Rb2HfF6 in P-3m1 by r2SCAN shifted to the HSE06 gap → refractive index at 589 nm (E ⊥ c) 1.49, nc(589 nm) 1.47